Calculations on ordered Hg$_{0.5}$Zn$_{0.5}$Te (space group No. 156) with B1WC yield a cell volume per atom of 31 Å^3/atom.